crystal	symmetry	system	functional	vacuum work function [eV]
Ti5AgSn3	P63/mcm	(11-22) surface	r2SCAN+rVV10	4.2
tetragonal Ti3B2	P4/mbm	(110) slab	DFT-PBEsol	3.4
Ag3Au4	Immm	(017) surface	DFT-r2SCAN	4.8
hexagonal Zr5In3Si	P63/mcm	(21-30) slab	r2SCAN+rVV10	4.3
rhombohedral Ba6Ga5N	R-3c	(11-20) slab	DFT-r2SCAN	2.3
cubic Mn3InC	Pm-3m	(111) slab	DFT-r2SCAN	4.5
Zr2TiN	P63/mmc	(10-12) surface	DFT-r2SCAN	3.6
monoclinic Y6GaSe3S2	C2/m	(131) slab	r2SCAN+rVV10	2.8
Gd4Ni3C5	C2/m	(101) surface	DFT-r2SCAN	3.8
monoclinic TiTaMo	C2/m	(310) slab	r2SCAN+rVV10	4.8
rhombohedral Mg2Ni3P	R-3m	(11-23) slab, nonmagnetic calculation	r2SCAN+rVV10	4.2
tetragonal NbPd6Al	P4/mmm	(111) slab	DFT-r2SCAN	4.7
triclinic LaTi7Ta8C16	P-1	(01-3) slab	DFT-PBEsol	3.5
TiNb3C4	Cmmm	(201) surface	DFT (LDA)	4.0
orthorhombic Tm2InTe	Cmcm	(010) slab	DFT-r2SCAN	3.4
tetragonal Fe3Ni2	I4/mmm	(105) slab	DFT-r2SCAN	4.9